Computed values

Mg3ZnO4(010) surface in C2/m, thickness t = 7.5 Å
functional: rigid-ion Morse (force field)
surface energy γ: 2.00 J m-2

LaSe, (001) film, about 9 Å thick
functional: PBE
a-axis lattice constant: 4.316 Å
average nearest-neighbor distance ⟨d_NN⟩: 2.967 Å
height difference Δz between the highest and lowest atoms: 6.432 Å

RuPdZnPb(110) surface in P4mm, thickness t = 9.1 Å
functional: PBEsol
surface energy γ: 1.00 J m-2

W7Mo in P-4m2
functional: r²SCAN
D(E) averaged from about 0.4 eV below to about 0.4 eV above E_F: 0.400 states/eV per atom

TaNiSi in F-43m
functional: PBE
D(E) averaged from about 0.2 eV below to about 0.2 eV above E_F: 0.711 states/eV per atom
average electron speed at the Fermi level: 3.896 10⁵ m/s

Hf2CN in P4/mmm
functional: LAK
D(E) averaged from about 0.4 eV below to about 0.4 eV above E_F: 0.207 states/eV per atom

cubic SrF2 in Fm-3m, (311) surface, 8.8 Å film
functional: PBE
average nearest-neighbor distance ⟨d_NN⟩: 2.378 Å
film thickness (nucleus to nucleus): 7.759 Å
smallest interatomic separation: 2.276 Å

Si4GeC in Pm, magnesium incorporated on the silicon sublattice (site 7 of 8), on 1 of 24 sublattice sites
functional: GFN1-xTB (tight binding)
D(E) averaged from about 0.4 eV below to about 0.4 eV above E_F: 0.263 states/eV per atom

Hf2ZrNbN4 in Cmmm, chlorine incorporated on the nitrogen sublattice (next to 4 Hf, 1 Nb and 1 Zr), on 1 of 16 sublattice sites
functional: r²SCAN
D(E) averaged from about 0.4 eV below to about 0.4 eV above E_F: 0.311 states/eV per atom

Ti2GeSi3 in C2, neutral Si-on-Ti antisite (next to 3 Ge and 7 Si), 36-atom cell, from the pure elements
functional: r²SCAN
remark: doubtful: it includes the strain energy of another functional's geometry
ΔE_f: 4.72 eV

ZrSiSe (zirconium silicon selenide) in P4/nmm, (100) facet, thickness t = 9.0 Å
functional: SCAN
remark: doubtful: it includes the strain energy of another functional's geometry
surface energy γ: 1.71 J m-2

InYAl2N4 in P-42m, carbon incorporated on the nitrogen sublattice, with 6.25% carbon
functional: PBE
computed largest energy gap near the Fermi level: 0.910 eV
computed E_LUMO − E_HOMO: 0.910 eV